Formula & System & Theory & Remark & Result \\
\hline
HCOOH* → CHOH* + O* on EtCp-precovered Ir(111) (1.9 EtCp/nm²) & simulation cell of 1.61 nm² in the surface plane & harmonic transition-state theory on rev-vdW-DF2 & this method missed its lab check on clean surfaces' barriers & log10 of the rate constant of the forward reaction in s⁻¹ at 200 °C 2.2; log10 of the rate constant of the forward reaction in s⁻¹ at 300 °C 3.6; log10 of the rate constant of the forward reaction in s⁻¹ at 400 °C 4.6; log10 of the reverse rate coefficient in s⁻¹ per surface site at 300 °C, for unit coverages of the reacting species 6.9 \\
reaction AlH(CH3)2* → AlH(CH3)* + CH3* on Al-terminated γ-TiAl(110) precovered with 3.7 CH3CH(CH3)O per nm² & simulation cell of 1.37 nm² in the surface plane & harmonic transition-state theory on optB88-vdW//rev-vdW-DF2 & the same calculation in rev-vdW-DF2 missed its lab check on clean surfaces' barriers; an adsorbed state may be short-lived; the layer rearranges into a higher form than its reference, and a lower one may exist; the search may have missed a lower arrangement of the layer; the barrier may be far too high, as the top wasn't joined to the reactant; no saddle, as the path falls straight to the products; further bonds break past the saddle & log10 of the rate constant of the forward reaction in s⁻¹ at 200 °C 2.7; log10 of the rate constant of the forward reaction in s⁻¹ at 300 °C 4.4; log10 of the rate constant of the forward reaction in s⁻¹ at 400 °C 5.6 \\
the reaction Al(CH3CH(CH2)CH3)(Me-amd)* → Al(CH3CH(CH2)CH3)* + Me-amd* on Al/Ru-terminated RuAl(110) & Me-amd: N,N'-dimethylacetamidinate & harmonic transition-state theory on RPBE//rev-vdW-DF2 & - & log10 of the rate constant of the forward reaction in s⁻¹ at 200 °C 7.7; log10 of the rate constant of the forward reaction in s⁻¹ at 300 °C 8.5; log10 of the rate constant of the forward reaction in s⁻¹ at 400 °C 9.0; log10 of the reverse rate coefficient in s⁻¹ per surface site at 300 °C, for unit coverages of the reacting species 6.8 \\
reaction Rh(EtCp)* + H* → Rh* + EtCpH* on Rh(211) & EtCpH: 1-ethylcyclopentadiene & harmonic transition-state theory on optB88-vdW//rev-vdW-DF2 & the same calculation in rev-vdW-DF2 missed its lab check on barriers; an adsorbate's ring lies on the surface, and has nearly left its metal; the saddle is only one stage's, and another may be higher; DFT didn't follow the whole path; the saddle is mainly another motion than the bond's breaking & lg(kf/s⁻¹) at 200 °C, site-normalised, unit coverages -0.4; lg(kf/s⁻¹) at 300 °C, site-normalised, unit coverages 1.8; lg(kf/s⁻¹) at 400 °C, site-normalised, unit coverages 3.3 \\